Computed values

With PET-OMat-S (machine-learned potential), we obtain for Ga3AlP3Sb (space group Pmm2) a formation energy per atom of -0.36 eV atom⁻¹.

With r²SCAN, we obtain for Ga4AlSbAs4 (space group Cm) a formation energy per atom of -0.43 eV atom⁻¹.

With rev-vdW-DF2, we obtain for a two-dimensional structure of HfSeTe (space group P3m1) (1 monolayer) a formation energy per atom of -1.09 eV atom⁻¹.

Calculations on Mo₃Se₅Te (space group Cm) with rev-vdW-DF2 yield a formation energy per atom of -0.60 eV atom⁻¹.

With r²SCAN, we obtain for a two-dimensional structure of InGa₃Te₂SeS a formation energy per atom of -0.53 eV atom⁻¹.

With r²SCAN, we obtain for alpha-germanium telluride (remark: doubtful: it includes the strain energy of another functional's geometry) a formation energy per atom of -0.02 eV atom⁻¹. Measurements on it find a formation enthalpy of -33.5 kJ/mol.

Calculations on Cd2Hg3ZnSe6 (space group Cm) with PBEsol+D3 (remark: doubtful: it includes the strain energy of another functional's geometry) yield a formation energy per atom of -0.35 eV atom⁻¹.

With LDA, we obtain for Heusler TiNi₂Al (remark: doubtful: it includes the strain energy of another functional's geometry) a formation energy per atom of -0.64 eV atom⁻¹.

Calculations on La2Pd2Cd (space group P4/mbm) with r2SCAN+rVV10 (remark: doubtful: it includes the strain energy of another functional's geometry) yield a formation energy per atom of -0.78 eV atom⁻¹.

With optB88-vdW, we obtain for Mg2GeSnN4 (space group Pc) a formation energy per atom of -0.72 eV atom⁻¹.

With PET-OMAD-S (machine-learned potential), we obtain for Pd₂AuAgCu₂Sn₂ (space group Pm) a formation energy per atom of -0.20 eV atom⁻¹.

With rSCAN, we obtain for Pt₂GeSi (space group Pmn2₁) (remark: doubtful: it includes the strain energy of another functional's geometry) a formation energy per atom of -0.54 eV atom⁻¹.

Calculations on WMoO₆ (space group P4mm) with GGA-PBEsol yield a formation energy per atom of -2.10 eV atom⁻¹.

With GGA-PBE, we obtain for MgGe2O5 (space group P-1) a formation energy per atom of -1.90 eV atom⁻¹.

With r²SCAN, we obtain for zinc-blende gallium arsenide (space group F-43m) (remark: doubtful: it includes the strain energy of another functional's geometry) a formation energy per atom of -0.45 eV atom⁻¹. Experiment gives it a formation enthalpy of -71 kJ/mol (298 K).

With PBE+SOC, we obtain for SnSi (space group I-4m2) (remark: doubtful: it includes the strain energy of another functional's geometry) a formation energy per atom of 0.37 eV atom⁻¹.

Calculations on zincblende magnesium selenide with GGA-PBEsol yield a formation energy per atom of -1.21 eV atom⁻¹. Measurements on MgSe (NaCl type (B1), Fm-3m) find a formation enthalpy of -272 kJ/mol (298 K).

Calculations on SnMoS₄ (space group P2₁/m) with revPBE (remark: doubtful: it includes the strain energy of another functional's geometry) yield a formation energy per atom of -0.34 eV atom⁻¹.

With GGA-PBE, we obtain for GaAlO₃ (space group R-3) a formation energy per atom of -2.38 eV atom⁻¹.

Calculations on RhNi₄ (space group Immm) with GGA-PBE (remark: doubtful: it includes the strain energy of another functional's geometry) yield a formation energy per atom of 0.05 eV atom⁻¹.

Calculations on Pt4SiGe3 (space group Pm) with r²SCAN yield a formation energy per atom of -0.53 eV atom⁻¹.

Calculations on Nb₈As₅P₃ (space group P1) with LDA (remark: doubtful: it includes the strain energy of another functional's geometry) yield a formation energy per atom of -0.87 eV atom⁻¹.

Calculations on a sheet of GeSiP2 (space group Cm) (1 layer) with PBE+D3(BJ) yield a formation energy per atom of 0.01 eV atom⁻¹.

Calculations on scandium oxide (space group Pbcn) with SCAN yield a formation energy per atom of -3.87 eV atom⁻¹. In experiments on Sc2O3 (Ia-3), the formation enthalpy is -1905 kJ/mol.